With r2SCAN meta-GGA, we obtain for TiVSi4 (F222, #22) a density of states within about 0.2 eV of the Fermi level of 0.318 states/eV per atom.

Calculations on Zr3Sn (Fm-3m, #225) (same cell size and shape as Ti3Sn) with DFT (PBEsol) yield a density of states within about 0.2 eV of the Fermi level of 0.996 states/eV per atom and a mean Fermi velocity of 3.302 10⁵ m/s.

Calculations on Hf3TiN4 (Pm-3m) (+2% biaxial strain in the (111) plane, other dimensions held) with DFT (PBEsol) yield a density of states within about 0.2 eV of the Fermi level of 0.383 states/eV per atom, an energy relative to the unstrained cell of 16.87 meV/atom and a mean in-plane stress, positive in tension of 12.16 GPa.

With DFT (PBE), we obtain for bismuth (Pmma, #51) (P2/m starting geometry) (remark: doubtful) a density of states within about 0.2 eV of the Fermi level of 0.512 states/eV per atom.

With DFT-LDA, we obtain for CeRu2Si2 (I4/mmm, #139) ((100)-plane biaxial strain: -3%) a density of states within about 0.2 eV of the Fermi level of 1.107 states/eV per atom and a largest spin moment on one atom of 0.000 μB.

With DFT (PBEsol), we obtain for TaNb2WC4 (Pmm2) a density of states within about 0.2 eV of the Fermi level of 0.634 states/eV per atom.

Calculations on TaNbCN (P6_3mc, #186) ((0001)-plane biaxial strain: +1.6%) with vdW-DF-C09 yield a density of states within about 0.2 eV of the Fermi level of 0.307 states/eV per atom, an energy relative to the unstrained cell of 9.935 meV/atom and a mean in-plane stress, positive in tension of 8.723 GPa.

Calculations on Sb2GaP2As (P3m1, #156) with PBE+D3(BJ) yield a density of states within about 0.2 eV of the Fermi level of 0.251 states/eV per atom.

With DFT (PBEsol), we obtain for a two-dimensional structure of CoBiSbTe4 a density of states within about 0.2 eV of the Fermi level of 0.446 states/eV per atom, a spin polarisation near the Fermi level of 62.73 % and a largest spin moment on one atom of 0.792 μB.

Calculations on Pd3GaBiS2 (R-3m, #166) with DFT-LDA yield a density of states within about 0.2 eV of the Fermi level of 0.421 states/eV per atom.

Calculations on Li2NCl (P-6m2, #187) with SCAN yield a density of states within about 0.2 eV of the Fermi level of 0.152 states/eV per atom.

Calculations on Ru3Co2 (P-3m1, #164) with DFT (PBEsol) yield a density of states within about 0.2 eV of the Fermi level of 1.474 states/eV per atom, a spin polarisation near the Fermi level of -29.65 % and a largest spin moment on one atom of 0.884 μB.

With DFT (PBE), we obtain for ordered W0.5Mo0.5Co3 (P-6m2, #187) (under an applied pressure of 10 GPa) a density of states within about 0.2 eV of the Fermi level of 0.708 states/eV per atom, a spin polarisation near the Fermi level of -11.21 % and a largest spin moment on one atom of 0.356 μB.

Calculations on a two-dimensional structure of MoReS4 (ε_biax = -1.5% in plane) with DFT-LDA yield a density of states within about 0.2 eV of the Fermi level of 0.450 states/eV per atom, an energy relative to the unstrained cell of 5.123 meV/atom and a mean in-plane stress, positive in tension of -2.107 N/m.

Calculations on PdNiSi2 (Pmn2_1, #31) ((010)-plane biaxial strain: -1.2%) with DFT (PBE) yield a density of states within about 0.2 eV of the Fermi level of 0.296 states/eV per atom.

Calculations on AuHgPbAs2 (Cm, #8) with DFT (PBEsol) yield a density of states within about 0.2 eV of the Fermi level of 0.331 states/eV per atom.

Calculations on Ba2CdGeO5 (Pmm2) (at 12 GPa) with LAK yield a density of states within about 0.2 eV of the Fermi level of 0.151 states/eV per atom.

With DFT-LDA, we obtain for CdPbO3 (Pm-3m, #221) (remark: doubtful) a density of states within about 0.2 eV of the Fermi level of 0.167 states/eV per atom.

Calculations on L10 PtZn (P4/mmm) (at 12 GPa) with MS2 yield a density of states within about 0.2 eV of the Fermi level of 0.209 states/eV per atom and a mean Fermi velocity of 11.91 10⁵ m/s.

With r2SCAN meta-GGA, we obtain for Si4C (Imma) a density of states within about 0.2 eV of the Fermi level of 0.121 states/eV per atom.

With DFT-LDA, we obtain for PdNi (P-6m2, #187) a density of states within about 0.2 eV of the Fermi level of 1.880 states/eV per atom, a mean Fermi velocity of 2.098 10⁵ m/s, a spin polarisation near the Fermi level of -81.18 % and a largest spin moment on one atom of 0.820 μB.

Calculations on TaRu3 (Pm-3m, #221) (+1.5% [110] uniaxial strain, lateral dimensions fixed) with LDA (VWN) yield a density of states within about 0.2 eV of the Fermi level of 1.156 states/eV per atom and a mean Fermi velocity of 4.676 10⁵ m/s.

With DFT (PBE), we obtain for Fe4Pt3Pd (Cmmm) (-0.5% biaxial strain in the (010) plane) a density of states within about 0.2 eV of the Fermi level of 0.663 states/eV per atom, a spin polarisation near the Fermi level of -46.01 %, a largest spin moment on one atom of 2.936 μB, an energy relative to the unstrained cell of 1.003 meV/atom and a mean in-plane stress, positive in tension of -2.026 GPa.

Calculations on Sb3N5 (Imm2) with DFT-LDA (remark: doubtful) yield a density of states within about 0.2 eV of the Fermi level of 0.019 states/eV per atom.